DFT results

CaLaMg₄ (Imm2, no. 44); DFT-r2SCAN; mean Bader basin volume V_Bader of Ca: 18.0 Å3; mean Bader basin volume V_Bader of La: 33.0 Å3; mean Bader basin volume V_Bader of Mg: 32.0 Å3
BaAg₆Sn₂ (P4/mmm, no. 123); DFT-r2SCAN; volume: 22.9 Å³/atom
RbAgNpBr₆ (P3̄1c, no. 163); r²SCAN+rVV10; E_form: -1.45 eV per atom
VRhAl2 (P4/mmm); DFT-r2SCAN; first-neighbor distance r(Rh–Al): 2.56 Å; first-neighbor distance r(V–Al): 2.72 Å
Ba₃Bi₂ (P3̄m1, no. 164); r²SCAN+rVV10; first-neighbor distance r(Ba–Bi): 3.52 Å
CoPd2Al3 (P4/mmm); DFT-r2SCAN; volume: 13.3 Å³/atom
K₂CuCoCl₆ (P1̄, no. 2); r²SCAN+U; first-neighbor distance r(Cu–Cl): 2.29 Å; first-neighbor distance r(Co–Cl): 2.36 Å; first-neighbor distance r(K–Cl): 3.22 Å
NbNiGa (P6̄m2, no. 187); DFT-r2SCAN; volume-specific absorption cross-section σ_abs/V of a small sphere in H₂O (400–700 nm): 12 μm²/μm³; volume-specific absorption cross-section σ_abs/V of a small sphere in H₂O (700–1350 nm): 3.9 μm²/μm³